With r2SCAN meta-GGA, we obtain for rhombohedral ordered Hf₀.₂₅Zr₀.₇₅Ru (0001) [R-3m, No. 166] (terminated by half a layer of Ru over Zr, Ru and Hf) a workfunction of 3.58 eV.

With r2SCAN meta-GGA, we obtain for tetragonal ThRhSi₃ (101) [I4mm, No. 107] (terminated by Si over Si and Rh) a workfunction of 4.89 eV.

Calculations on monoclinic Mg₂V₄O₉ (10-1) [C2/c, No. 15] (terminated by 2 O over O) with r2SCAN meta-GGA yield a workfunction of 3.81 eV.

With r2SCAN meta-GGA, we obtain for the (001) surface of Cu3SbSe4 [I-42m] (ending in half a plane of Cu over 2 Se) a workfunction of 4.94 eV.

Calculations on half-Heusler HfIrSb (331) (terminated by Hf over Ir) with r2SCAN meta-GGA yield a workfunction of 3.59 eV.

Calculations on monoclinic BiSn₃Se₆ (001) [P2₁/m, No. 11] (terminated by Se over Sn) with r2SCAN+rVV10 yield a workfunction of 5.47 eV.

With r2SCAN meta-GGA, we obtain for tetragonal Sc₄TiN₅ (110) [I4/mmm, No. 139] (terminated by Sc₄TiN₅ over Sc₄TiN₅) a workfunction of 2.61 eV.

Calculations on trigonal MoNiP₈ (10-10) [P-31c, No. 163] (terminated by MoP₄ over MoP₄) with r2SCAN meta-GGA yield a workfunction of 4.98 eV.